Relaxed structures from a DFT study of these cases:
- a regular Si-Si bond with added F near the interface of SiO2 on Si(001) (model 2)
- a regular Si-Si bond near the interface of SiO2 on Si(001) (model 2)

They can include metastable forms and reference structures, such as a clean host or a free molecule. Learned potentials proposed many of the starting structures, and made any amorphous part.

A periodic cell (FH6O84Si167, charge +2, net moment 1 μB), relaxed in r2SCAN:
258
Lattice="12.1738 0 0 0 12.1738 0 0.0833 -0.0539 29.9199" pbc="T T T"
H 12.14 8.184 0.062
Si 9.074 6.949 0.201
Si 7.024 10.75 0.528
Si 4.116 5.25 0.666
O 7.863 7.936 0.667
Si 0.933 0.409 0.81
O 8.607 5.578 0.929
H 3.521 1.233 1.122
Si 10.065 3.006 1.083
O 3.881 6.802 1.067
Si 11.169 7.755 1.083
O 2.038 11.42 1.148
Si 4.908 1.759 1.21
Si 0.028 4.094 1.206
Si 10.905 11.646 1.254
Si 7.314 8.849 1.925
O 2.979 9.098 1.901
Si 6.142 0.052 2.203
Si 8.733 4.588 2.224
Si 1.13 2.333 2.293
Si 4.736 3.755 2.367
Si 3.541 7.649 2.414
Si 9.914 1.148 2.48
Si 12.053 6.063 2.453
Si 10.985 9.653 2.457
Si 2.505 10.565 2.455
Si 6.736 4.268 3.53
Si 5.593 8 3.514
Si 7.92 0.661 3.631
Si 9.026 9.188 3.623
Si 4.351 11.498 3.614
Si 2.954 3.001 3.673
Si 1.79 6.666 3.702
Si 10.275 5.454 3.816
Si 0.623 10.222 3.83
Si 11.642 1.812 3.869
Si 6.125 6.12 4.893
Si 3.667 1.161 4.975
Si 7.299 2.476 4.989
Si 2.389 4.83 5.047
Si 9.629 7.344 5.035
Si 4.928 9.713 5.012
Si 8.48 10.995 5.013
Si 0.035 12.104 5.128
Si 10.965 3.651 5.156
Si 1.214 8.421 5.157
Si 5.475 1.829 6.349
Si 4.284 5.474 6.307
Si 1.885 0.561 6.418
Si 9.102 3.031 6.422
Si 7.849 6.698 6.403
Si 11.489 7.881 6.425
Si 3.093 9.083 6.399
Si 6.698 10.359 6.405
Si 10.324 11.54 6.404
Si 0.609 4.268 6.48
Si 6.08 0.01 7.736
Si 4.867 3.657 7.718
Si 3.666 7.261 7.744
Si 9.725 1.193 7.765
Si 1.238 2.399 7.769
Si 8.491 4.868 7.763
Si 12.132 6.086 7.81
Si 7.262 8.524 7.761
Si 10.92 9.722 7.771
Si 2.466 10.903 7.765
Si 7.91 0.577 9.113
Si 11.57 1.79 9.119
Si 3.048 3.039 9.116
Si 6.678 4.24 9.121
Si 10.309 5.457 9.149
Si 1.814 6.71 9.118
Si 5.452 7.905 9.129
Si 9.093 9.11 9.115
Si 0.604 10.323 9.104
Si 4.279 11.557 9.109
Si 3.646 1.186 10.464
Si 7.274 2.383 10.468
Si 10.93 3.612 10.479
Si 2.408 4.875 10.463
Si 6.082 6.085 10.471
Si 9.711 7.312 10.48
Si 1.2 8.528 10.501
Si 4.85 9.738 10.489
Si 8.509 10.927 10.488
Si 12.196 12.137 10.487
Si 5.461 1.752 11.835
Si 9.1 2.967 11.821
Si 0.568 4.273 11.825
Si 4.25 5.471 11.802
Si 7.906 6.702 11.839
Si 6.678 10.364 11.849
Si 10.35 11.533 11.833
Si 1.851 0.571 11.861
Si 11.516 7.929 11.85
Si 3.014 9.187 11.855
Si 1.229 2.436 13.133
Si 4.842 3.603 13.119
Si 8.456 4.82 13.126
Si 3.647 7.328 13.112
Si 9.707 1.14 13.204
Si 12.05 6.092 13.193
Si 7.313 8.534 13.227
Si 11.025 9.756 13.295
Si 2.439 10.958 13.335
Si 6.016 12.114 13.272
Si 11.599 1.758 14.444
Si 1.781 6.736 14.385
Si 3.062 3.005 14.495
Si 6.645 4.193 14.473
Si 10.205 5.378 14.534
Si 5.452 7.942 14.511
Si 9.039 9.533 14.48
Si 7.867 0.524 14.579
Si 0.627 10.388 14.771
Si 4.265 11.487 14.771
Si 2.477 4.943 15.666
Si 10.957 3.534 15.781
Si 6.051 6.067 15.754
Si 7.376 2.437 15.872
Si 1.389 8.454 15.949
Si 12.159 0.149 16.036
Si 3.654 1.267 15.975
Si 4.929 9.569 16.14
Si 8.492 11.011 16.229
F 10.481 7.799 16.436
O 7.5 6.432 16.542
Si 9.012 5.857 16.718
Si 0.573 4.477 16.931
Si 4.074 5.985 17.053
Si 5.546 1.961 17.22
Si 9.337 2.575 17.222
Si 11.899 7.505 17.22
Si 10.125 0.274 17.275
Si 3.317 8.257 17.331
Si 1.785 0.936 17.368
O 12.11 5.925 17.437
Si 6.793 9.925 17.576
O 5.27 3.302 18.095
O 6.054 0.82 18.249
H 2.145 11.987 18.269
Si 1.421 3.027 18.544
O 9.12 3.258 18.71
Si 4.242 4.379 18.734
O 11.575 8.088 18.67
O 3.009 8.547 18.915
Si 6.032 11.586 19.037
O 2.851 3.615 19.088
O 9.99 10.12 19.124
O 8.964 7.79 19.324
Si 7.404 8.351 19.361
Si 10.513 11.625 19.429
O 6.331 7.126 19.518
Si 10.35 8.62 19.573
O 4.534 11.362 19.612
O 0.41 2.912 19.796
O 12.08 11.684 19.87
O 4.904 4.951 20.083
Si 8.888 3.142 20.321
O 7.07 11.645 20.276
Si 2.963 8.342 20.534
O 7.88 1.917 20.603
H 7.287 9.172 20.583
O 9.643 -0.003 20.676
Si 5.421 6.372 20.661
O 2.344 0.023 20.802
O 10.298 2.829 21.034
O 8.234 4.464 20.989
O 4.11 7.276 20.977
O 1.466 7.926 20.975
O 10.976 8.665 21.046
Si 3.678 11.282 20.987
Si 8.12 0.393 21.085
Si 11.889 2.726 21.243
O 3.285 9.744 21.244
Si 0.775 12.086 21.2
O 0.193 1.29 21.8
O 11.748 6.363 21.804
Si 12.223 7.904 21.77
O 6.336 6.001 21.944
O 4.587 11.762 22.22
O 0.145 3.842 22.302
Si 7.348 4.781 22.331
O 0.675 10.938 22.301
H 7.943 0.221 22.526
O 6.571 3.424 22.77
Si 12.034 5.28 22.96
O 0.142 8.611 23.229
O 8.269 5.219 23.589
Si 12.237 10.195 23.588
O 1.179 5.784 23.718
Si 4.609 0.021 23.777
O 4.961 1.589 23.785
O 10.725 10.743 23.789
O 10.834 5.3 24.02
Si 6.121 2.644 24.121
O 3.15 11.902 24.41
Si 9.448 4.782 24.621
O 5.724 11.4 24.617
O 9.571 3.168 24.726
O 7.351 1.841 24.819
O 8.219 10.64 24.767
O 6.333 8.88 24.947
O 0.971 10.501 24.895
O 3.257 5.197 25.018
O 5.621 6.353 24.96
Si 9.739 11.092 25.027
O 5.526 3.744 25.131
O 9.685 0.534 25.233
Si 1.675 5.396 25.192
Si 6.739 10.392 25.342
Si 8.852 1.91 25.438
Si 4.761 5.099 25.517
Si 2.402 10.977 25.499
O 0.984 3.974 25.605
Si 6.063 7.604 25.882
O 3.326 9.705 25.883
O 9.222 5.449 26.081
O 1.305 6.614 26.198
O 10.318 10.174 26.224
O 2.926 2.442 26.543
O 7.4 7.25 26.72
O 0.461 1.552 26.815
Si 1.393 2.903 26.757
O 4.877 7.913 26.937
O 2.171 11.757 26.894
O 8.774 2.231 27.02
O 6.679 10.543 26.975
O 4.739 5.177 27.134
H 3.64 2.647 27.156
Si 8.292 6.025 27.272
Si 3.743 8.994 27.286
O 12.032 8.497 27.496
Si 1.108 7.428 27.585
Si 11.143 9.868 27.567
Si 0.913 0.229 27.668
O 7.32 4.819 27.771
O 2.44 8.292 27.935
O 12.017 11.206 27.856
O 5.442 2.925 28.082
O 1.17 3.685 28.141
Si 5.785 4.517 28.158
O 5.506 0.299 28.26
O 4.422 10.057 28.321
Si 5.832 10.872 28.342
O 9.286 0.146 28.489
Si 8.878 1.715 28.529
O 9.168 6.593 28.52
O 0.926 6.278 28.734
O 10.018 9.779 28.762
Si 5.87 1.678 29.033
O 1.275 0.745 29.168
O 7.463 1.812 29.302
Si 1.322 4.787 29.286
O 9.884 2.637 29.399
O 5.507 5.122 29.625
Si 9.397 11.086 29.569
O 2.886 4.726 29.766

A periodic cell (FH6O84Si167, charge +3), relaxed in r2SCAN:
258
Lattice="12.1738 0 0 0 12.1738 0 0.0833 -0.0539 29.9199" pbc="T T T"
H 12.154 8.191 0.063
Si 9.082 6.944 0.193
Si 7.018 10.752 0.519
Si 4.13 5.26 0.666
O 7.878 7.93 0.682
Si 0.936 0.41 0.805
O 8.62 5.57 0.923
H 3.52 1.24 1.127
Si 10.073 3.004 1.076
O 3.915 6.814 1.079
Si 11.177 7.754 1.074
Si 4.909 1.762 1.203
Si 0.036 4.092 1.192
O 2.036 11.42 1.155
Si 10.904 11.647 1.254
Si 7.316 8.856 1.917
O 2.982 9.1 1.918
Si 6.14 0.052 2.198
Si 8.741 4.588 2.222
Si 1.134 2.335 2.288
Si 4.743 3.758 2.364
Si 12.064 6.061 2.442
Si 3.553 7.655 2.418
Si 10.979 9.649 2.45
Si 9.91 1.146 2.481
Si 2.503 10.569 2.46
Si 6.741 4.27 3.53
Si 5.608 8.005 3.537
Si 7.917 0.662 3.634
Si 9.027 9.19 3.639
Si 4.355 11.505 3.621
Si 2.959 3.002 3.667
Si 1.792 6.66 3.708
Si 10.287 5.455 3.814
Si 0.613 10.227 3.837
Si 11.643 1.819 3.864
Si 6.132 6.119 4.9
Si 3.665 1.166 4.978
Si 7.298 2.479 4.991
Si 2.399 4.826 5.048
Si 9.631 7.341 5.033
Si 4.926 9.717 5.017
Si 8.474 10.999 5.019
Si 0.025 12.108 5.129
Si 10.97 3.655 5.158
Si 1.216 8.42 5.153
Si 4.286 5.474 6.314
Si 1.883 0.567 6.418
Si 5.476 1.833 6.351
Si 9.102 3.034 6.421
Si 7.854 6.699 6.415
Si 11.489 7.881 6.433
Si 3.09 9.085 6.41
Si 6.7 10.365 6.42
Si 10.323 11.545 6.416
Si 0.613 4.271 6.482
Si 6.071 0.016 7.743
Si 4.869 3.658 7.723
Si 3.666 7.259 7.749
Si 9.718 1.2 7.77
Si 1.238 2.402 7.772
Si 8.496 4.869 7.767
Si 12.139 6.087 7.813
Si 7.26 8.526 7.767
Si 10.915 9.722 7.774
Si 2.457 10.905 7.766
Si 7.909 0.579 9.12
Si 11.569 1.793 9.121
Si 3.048 3.04 9.12
Si 6.677 4.24 9.124
Si 1.814 6.711 9.126
Si 5.449 7.905 9.136
Si 9.092 9.111 9.124
Si 0.605 10.322 9.113
Si 4.274 11.559 9.113
Si 10.309 5.458 9.152
Si 3.639 1.186 10.467
Si 7.269 2.386 10.473
Si 10.93 3.615 10.482
Si 2.409 4.875 10.467
Si 6.084 6.085 10.475
Si 9.712 7.312 10.484
Si 1.198 8.527 10.508
Si 4.844 9.738 10.492
Si 8.504 10.929 10.493
Si 12.189 12.139 10.487
Si 5.457 1.749 11.839
Si 9.098 2.964 11.825
Si 0.565 4.273 11.829
Si 4.249 5.47 11.804
Si 7.905 6.701 11.842
Si 10.351 11.53 11.836
Si 1.847 0.57 11.863
Si 11.515 7.929 11.856
Si 3.013 9.187 11.862
Si 6.675 10.362 11.851
Si 1.224 2.436 13.134
Si 4.839 3.602 13.119
Si 8.458 4.822 13.129
Si 3.649 7.326 13.116
Si 9.704 1.137 13.203
Si 12.047 6.093 13.198
Si 7.311 8.533 13.228
Si 11.026 9.758 13.298
Si 2.434 10.959 13.338
Si 6.012 12.111 13.273
Si 11.597 1.754 14.446
Si 1.779 6.735 14.386
Si 3.058 3.002 14.498
Si 6.643 4.187 14.474
Si 10.204 5.375 14.538
Si 5.453 7.941 14.515
Si 9.036 9.539 14.481
Si 7.867 0.515 14.579
Si 0.627 10.386 14.776
Si 4.264 11.485 14.773
Si 2.477 4.943 15.666
Si 10.955 3.532 15.78
Si 6.049 6.062 15.756
Si 7.378 2.431 15.869
Si 12.157 0.146 16.038
Si 3.651 1.264 15.975
Si 1.388 8.452 15.951
Si 4.928 9.569 16.143
Si 8.489 11.006 16.238
F 10.478 7.799 16.425
O 7.497 6.427 16.542
Si 9.007 5.863 16.746
Si 0.572 4.475 16.933
Si 4.071 5.983 17.055
Si 5.546 1.958 17.22
Si 9.338 2.568 17.224
Si 11.894 7.505 17.217
Si 10.126 0.269 17.28
Si 3.316 8.256 17.334
Si 1.784 0.934 17.371
O 12.105 5.924 17.428
Si 6.789 9.922 17.583
O 5.272 3.304 18.086
O 6.055 0.817 18.244
H 2.146 11.983 18.268
Si 1.421 3.025 18.547
O 9.115 3.263 18.703
Si 4.244 4.376 18.736
O 11.569 8.089 18.664
O 3.008 8.547 18.914
Si 6.028 11.586 19.041
O 2.855 3.608 19.082
O 9.981 10.117 19.122
O 8.96 7.785 19.317
Si 7.402 8.347 19.368
Si 10.509 11.619 19.437
O 6.326 7.125 19.517
Si 10.345 8.617 19.572
O 4.528 11.365 19.608
O 0.408 2.909 19.794
O 12.076 11.677 19.87
O 4.906 4.949 20.082
Si 8.884 3.143 20.317
O 7.066 11.644 20.277
Si 2.961 8.341 20.536
O 7.877 1.916 20.59
H 7.291 9.17 20.588
O 9.638 -0.006 20.68
Si 5.418 6.37 20.664
O 2.339 0.021 20.797
O 10.295 2.826 21.024
O 8.231 4.465 20.984
O 4.105 7.272 20.976
O 1.462 7.929 20.971
O 10.972 8.662 21.043
Si 3.674 11.283 20.986
Si 8.114 0.396 21.085
Si 11.885 2.723 21.242
O 3.287 9.743 21.242
Si 0.772 12.082 21.2
O 0.186 1.286 21.797
O 11.747 6.36 21.797
Si 12.22 7.902 21.768
O 6.335 6.001 21.945
O 4.584 11.767 22.216
O 0.141 3.838 22.299
Si 7.348 4.781 22.329
O 0.676 10.934 22.301
H 7.935 0.232 22.526
O 6.572 3.424 22.767
Si 12.034 5.278 22.954
O 0.138 8.607 23.227
O 8.271 5.219 23.586
Si 12.235 10.191 23.587
O 1.182 5.781 23.71
Si 4.605 0.024 23.774
O 4.958 1.591 23.785
O 10.725 10.742 23.788
O 10.837 5.301 24.017
Si 6.12 2.644 24.119
O 3.146 11.9 24.406
Si 9.451 4.784 24.617
O 5.72 11.403 24.614
O 9.572 3.17 24.727
O 7.35 1.84 24.818
O 8.218 10.644 24.762
O 6.331 8.882 24.944
O 0.968 10.495 24.896
O 3.258 5.195 25.018
O 5.622 6.354 24.958
Si 9.738 11.094 25.022
O 5.529 3.745 25.132
O 9.686 0.535 25.234
Si 1.676 5.397 25.185
Si 6.737 10.394 25.333
Si 8.851 1.91 25.434
Si 4.763 5.1 25.512
Si 2.401 10.975 25.495
O 0.981 3.98 25.608
Si 6.064 7.606 25.878
O 3.326 9.705 25.881
O 9.226 5.453 26.077
O 1.307 6.619 26.189
O 10.312 10.177 26.225
O 2.928 2.424 26.512
Si 1.403 2.9 26.745
O 7.401 7.254 26.718
O 0.461 1.556 26.819
O 4.881 7.914 26.937
O 2.168 11.753 26.892
O 8.769 2.229 27.018
O 6.679 10.547 26.969
H 3.65 2.636 27.113
O 4.74 5.178 27.132
Si 8.295 6.029 27.262
Si 3.742 8.992 27.282
O 12.033 8.499 27.495
Si 1.109 7.43 27.574
Si 11.145 9.87 27.56
Si 0.912 0.229 27.662
O 7.325 4.823 27.77
O 2.442 8.289 27.936
O 12.013 11.209 27.859
O 5.449 2.928 28.079
O 1.217 3.678 28.14
Si 5.79 4.521 28.15
O 5.502 0.301 28.261
O 4.42 10.056 28.321
Si 5.825 10.875 28.326
O 9.29 0.144 28.491
Si 8.877 1.714 28.524
O 9.17 6.597 28.515
O 0.92 6.276 28.723
O 10.022 9.775 28.764
Si 5.873 1.68 29.026
O 1.277 0.741 29.167
O 7.465 1.804 29.306
Si 1.332 4.791 29.273
O 9.885 2.633 29.399
O 5.514 5.124 29.622
Si 9.399 11.081 29.56
O 2.885 4.754 29.787

A periodic cell (FH6O84Si167, charge +1), relaxed in r2SCAN:
258
Lattice="12.1738 0 0 0 12.1738 0 0.0833 -0.0539 29.9199" pbc="T T T"
H 12.132 8.18 0.051
Si 9.072 6.955 0.196
Si 7.027 10.753 0.525
Si 4.104 5.248 0.655
O 7.854 7.938 0.65
Si 0.931 0.41 0.808
O 8.606 5.581 0.917
O 3.844 6.796 1.048
H 3.524 1.233 1.105
Si 10.065 3.013 1.091
Si 11.166 7.759 1.081
O 2.039 11.424 1.138
Si 4.908 1.764 1.207
Si 0.027 4.102 1.213
Si 10.906 11.648 1.249
Si 7.311 8.846 1.922
O 2.977 9.099 1.882
Si 6.144 0.056 2.199
Si 8.729 4.595 2.218
Si 1.129 2.335 2.29
Si 4.729 3.759 2.361
Si 3.531 7.647 2.404
Si 2.508 10.564 2.446
Si 9.917 1.151 2.477
Si 12.049 6.07 2.456
Si 10.99 9.658 2.453
Si 6.732 4.271 3.52
Si 5.582 7.997 3.49
Si 7.923 0.661 3.625
Si 9.026 9.188 3.605
Si 4.351 11.496 3.603
Si 2.952 3.002 3.671
Si 1.789 6.673 3.697
Si 10.267 5.458 3.811
Si 0.629 10.222 3.819
Si 11.643 1.811 3.868
Si 6.12 6.122 4.881
Si 3.671 1.159 4.966
Si 7.3 2.477 4.979
Si 2.382 4.834 5.042
Si 9.63 7.35 5.03
Si 4.932 9.708 5.001
Si 8.484 10.991 5.003
Si 10.962 3.654 5.148
Si 0.042 12.104 5.12
Si 1.214 8.427 5.157
Si 5.481 1.825 6.34
Si 4.282 5.473 6.295
Si 1.887 0.558 6.408
Si 9.102 3.031 6.416
Si 7.847 6.7 6.386
Si 11.492 7.882 6.419
Si 3.095 9.088 6.39
Si 6.697 10.352 6.39
Si 10.325 11.536 6.391
Si 0.607 4.266 6.477
Si 6.089 0.003 7.724
Si 4.869 3.652 7.705
Si 3.668 7.263 7.732
Si 9.732 1.188 7.751
Si 1.239 2.392 7.76
Si 8.491 4.873 7.75
Si 12.132 6.087 7.808
Si 7.269 8.521 7.752
Si 10.929 9.723 7.764
Si 2.473 10.912 7.76
Si 7.912 0.572 9.099
Si 11.575 1.77 9.111
Si 3.053 3.03 9.106
Si 6.677 4.252 9.106
Si 10.309 5.451 9.145
Si 1.824 6.707 9.111
Si 5.453 7.908 9.116
Si 9.1 9.103 9.105
Si 0.609 10.325 9.1
Si 4.282 11.566 9.102
Si 7.287 2.392 10.437
Si 2.424 4.863 10.449
Si 3.651 1.19 10.476
Si 10.939 3.592 10.457
Si 6.078 6.093 10.466
Si 9.724 7.313 10.482
Si 1.209 8.527 10.493
Si 4.852 9.748 10.468
Si 8.529 10.926 10.47
Si 12.185 12.121 10.5
Si 5.471 1.815 11.824
Si 9.109 2.947 11.796
Si 0.592 4.235 11.791
Si 4.253 5.474 11.809
Si 7.901 6.705 11.832
Si 3.028 9.184 11.849
Si 6.677 10.359 11.814
Si 1.849 0.548 11.87
Si 11.543 7.916 11.854
Si 10.358 11.472 11.863
Si 1.238 2.418 13.134
Si 8.494 4.81 13.079
Si 12.111 6.05 13.141
Si 3.629 7.326 13.12
Si 6.071 -0.015 13.195
Si 9.702 1.111 13.18
Si 4.882 3.652 13.168
Si 7.364 8.605 13.185
Si 10.995 9.697 13.327
Si 2.417 10.922 13.35
Si 11.585 1.738 14.418
Si 1.78 6.715 14.418
Si 3.066 3.023 14.499
Si 6.729 4.256 14.507
Si 10.257 5.396 14.466
Si 5.487 7.903 14.462
Si 7.867 0.523 14.589
Si 9.127 9.15 14.684
Si 4.275 11.592 14.686
Si 0.606 10.306 14.816
Si 10.955 3.531 15.734
Si 2.522 4.946 15.711
Si 7.395 2.45 15.847
Si 6.333 6.182 15.809
Si 9.351 7.099 15.847
Si 5.245 9.755 15.813
Si 12.134 0.114 16.014
Si 3.664 1.303 15.992
Si 1.1 8.275 16.046
Si 8.498 10.978 16.13
O 7.827 6.651 16.434
Si 0.56 4.413 16.935
Si 4.264 5.916 17.048
Si 11.371 7.214 17.13
Si 5.593 1.965 17.219
Si 9.348 2.585 17.183
Si 10.095 0.265 17.268
Si 1.774 0.874 17.343
O 11.859 5.703 17.471
Si 6.777 9.901 17.58
Si 2.696 7.569 17.793
O 6.109 0.752 18.157
O 5.38 3.23 18.22
H 2.15 11.905 18.214
Si 1.44 2.956 18.513
O 9.144 3.361 18.635
F 1.854 6.455 18.624
O 11.289 7.934 18.576
Si 4.282 4.309 18.734
O 2.899 3.504 19.005
O 3.106 8.585 19.005
Si 6.026 11.575 19.021
O 9.947 10.107 19.126
Si 7.253 8.312 19.392
Si 10.493 11.607 19.416
O 6.24 7.038 19.512
O 8.813 7.828 19.524
Si 10.245 8.598 19.593
O 4.527 11.422 19.615
O 0.469 2.88 19.801
O 12.061 11.659 19.865
O 4.787 4.917 20.142
Si 8.905 3.172 20.236
O 7.071 11.646 20.255
O 7.901 1.928 20.457
Si 3.003 8.376 20.635
H 6.95 9.178 20.552
O 9.639 -0.011 20.675
Si 5.36 6.319 20.701
O 2.321 0.017 20.797
Si 8.117 0.431 21.029
O 10.307 2.828 20.954
O 8.246 4.458 20.969
O 11.002 8.677 21.004
Si 3.686 11.328 20.995
O 4.108 7.274 21.096
O 1.49 8.008 21.054
Si 11.89 2.716 21.216
Si 0.751 12.073 21.191
O 3.365 9.783 21.314
O 0.161 1.275 21.796
O 11.764 6.376 21.794
Si 12.217 7.924 21.776
O 6.319 5.945 21.951
O 4.587 11.867 22.21
O 0.117 3.837 22.284
Si 7.361 4.746 22.314
O 0.669 10.927 22.299
H 7.913 0.341 22.474
O 6.615 3.37 22.755
Si 12.035 5.28 22.941
O 0.08 8.615 23.248
O 8.272 5.204 23.574
Si 12.219 10.203 23.59
O 1.184 5.768 23.706
Si 4.6 0.055 23.785
O 10.717 10.775 23.788
O 4.947 1.622 23.851
O 10.835 5.309 24.005
Si 6.142 2.65 24.133
O 3.14 11.907 24.4
Si 9.453 4.786 24.611
O 5.715 11.411 24.602
O 9.58 3.173 24.725
O 7.36 1.84 24.844
O 8.213 10.673 24.766
O 5.601 6.392 24.948
O 6.339 8.902 24.943
O 0.964 10.502 24.892
O 3.263 5.182 25.008
Si 9.737 11.108 25.032
O 5.577 3.794 25.109
Si 1.68 5.388 25.183
O 9.698 0.546 25.258
Si 6.734 10.415 25.339
Si 8.864 1.921 25.453
Si 4.771 5.12 25.504
Si 2.397 10.98 25.492
O 0.988 3.969 25.599
Si 6.064 7.627 25.879
O 3.325 9.71 25.873
O 9.221 5.458 26.068
O 1.314 6.611 26.187
O 10.314 10.168 26.214
O 2.924 2.454 26.573
O 7.403 7.257 26.704
O 0.461 1.549 26.805
Si 1.384 2.905 26.764
O 4.888 7.936 26.943
O 2.171 11.759 26.887
O 8.79 2.255 27.029
O 6.67 10.562 26.97
O 4.746 5.191 27.121
H 3.631 2.668 27.192
Si 8.295 6.035 27.264
Si 3.742 9.009 27.283
O 12.031 8.495 27.481
Si 1.11 7.428 27.575
Si 11.14 9.867 27.56
Si 0.912 0.228 27.663
O 7.321 4.831 27.765
O 12.018 11.203 27.84
O 2.44 8.298 27.922
O 5.445 2.937 28.075
O 1.127 3.689 28.139
Si 5.786 4.53 28.152
O 5.507 0.314 28.257
O 4.412 10.079 28.314
Si 5.83 10.886 28.345
O 9.284 0.154 28.484
Si 8.885 1.725 28.535
O 9.17 6.602 28.51
O 0.931 6.28 28.724
O 10.015 9.785 28.752
Si 5.872 1.691 29.033
O 1.271 0.745 29.161
O 7.465 1.828 29.298
Si 1.314 4.787 29.286
O 9.892 2.642 29.404
O 5.5 5.134 29.616
Si 9.395 11.092 29.567
O 2.887 4.708 29.734
